DFT results

Calculations on B4CrGd [Pbam] with DFT-r2SCAN yield a states at the Fermi level per eV per atom of its element (Gd 5d) of 0.10, a states at the Fermi level per eV per atom of its element (Gd 4f) of 0.007, a states at the Fermi level per eV per atom of its element (Cr 3d) of 0.13 and a states at the Fermi level per eV per atom of its element (B 2p) of 0.015.
Calculations on AgCu3Ge4La2 [P-4m2] with DFT-r2SCAN yield a states at the Fermi level per eV per atom of its element (La 5d) of 0.40, a states at the Fermi level per eV per atom of its element (La 4f) of 0.087, a states at the Fermi level per eV per atom of its element (Cu 3d) of 0.13, a states at the Fermi level per eV per atom of its element (Ag 4d) of 0.096, a states at the Fermi level per eV per atom of its element (Ge 4s) of 0.031 and a states at the Fermi level per eV per atom of its element (Ge 4p) of 0.36.